Computed values

cubic Ag (space group #225), Ag interstitial at the 1/2⟨110⟩ edge dislocation, dislocation with b = 1/2⟨110⟩ lying along ⟨112⟩ in the (111) slip plane, defect–image distance 9.9 Å along the line
functional: DFT-PBEsol
core-centre distance of the minimum-energy site: 4.3 Å
excess Voronoi volume of its most stable site in the clean dislocation core: 3.4 %